Simulation summary

| Crystal | Symmetry | Case | Method | Remark | Volume [Å³/atom] |
|---|---|---|---|---|---|
| Ba2AlIn3O8 | P3 | - | r2SCAN meta-GGA | - | 18 |
| Ba<sub>2</sub>CaEuMg<sub>2</sub> | I4/mmm | - | r2SCAN meta-GGA | not the ground state | 43 |
| AgCuSSiTe<sub>3</sub>Zn | P1 | (001)-plane biaxial strain: +1.6% | DFT (PBEsol) | - | 25 |
| Cl<sub>6</sub>NbRb | R-3 | at a pressure of 8 GPa | GAM | - | 22 |
| CuTe<sub>2</sub> | Pnnm | - | DFT (PBEsol) | - | 24 |
| Cs<sub>2</sub>H<sub>2</sub>SSe | P1 | - | DFT (PBEsol) | - | 31 |
| Cd<sub>5</sub>MgS<sub>4</sub>SeTe | Cm | - | SevenNet-0 (machine-learned potential) | - | 28 |
| CaHNa<sub>2</sub>Sb | P4/mmm | - | SCAN | - | 22 |
| ordered Cd<sub>0.5</sub>Zn<sub>0.5</sub>Se<sub>0.5</sub>Te<sub>0.5</sub> | R3m | (10-10)-plane biaxial strain: -0.8% | PET-OMAD-S (machine-learned potential) | - | 28 |
| Al<sub>3</sub>Ti | Pm-3m | at a pressure of 12 GPa | HISS | - | 14 |
| InRh<sub>2</sub>Sc | Fm-3m | - | r2SCAN+SOC | - | 16 |
| AlBN<sub>2</sub> | Pmc2<sub>1</sub> | at a pressure of 2 GPa | r2SCAN meta-GGA | - | 8 |
| Al<sub>6</sub>Fe<sub>2</sub>Mn<sub>3</sub>Ni | Cmmm | - | HSE06 hybrid DFT | doubtful: it relaxed to a cell whose proportions differ from the given one's by over 8% | 14 |
| Rb2ZrClI4Br | I4mm | - | mBEEF | - | 42 |
| ZrSnO4 | Cmmm | - | DFT (PBEsol) | - | 12 |
| AgAuSn<sub>8</sub> | C222 | - | r2SCAN meta-GGA | - | 26 |